Within transition-state theory on HSE06-D3(BJ)//r²SCAN+rVV10, the etch step (*Si)3Si(NH2) + HF(g) → (*Si)2SiF(NH2) + *SiH (HF breaking the Si-Si back bond) on Si(111), with one H on each top Si atom (1.15 nm² cell) (remark: r2SCAN+rVV10 missed its lab check on barriers) is found to have a log10 of the elementary-step rate per free surface site in s⁻¹ from the gas at p = 1 Torr and T = 25 °C of -24.5, a log10 of the elementary-step rate per free surface site in s⁻¹ from the gas at p = 1 Torr and T = 250 °C of -13.0, a log10 of the elementary-step rate per free surface site in s⁻¹ from the gas at p = 1 Torr and T = 600 °C of -6.7, a log10 k (k in s⁻¹, reaction from the adsorbed state, 25 °C) of -22.5, a log10 k (k in s⁻¹, reaction from the adsorbed state, 250 °C) of -7.6 and a log10 k (k in s⁻¹, reaction from the adsorbed state, 600 °C) of 0.4.